- O vacancy in the near-interface region of amorphous Al₂O₃ on (001)-oriented bixbyite In₂O₃, within a-Al₂O₃, 3.0 Å beyond interface 1, first shell of 3 Al: HISS (remark: one site in one model; a metastable level in HSE06; the same calculation in HSE06 missed its lab check) (+1/0) charge-transition level measured from the valence-band top of bixbyite In₂O₃ 3.44 eV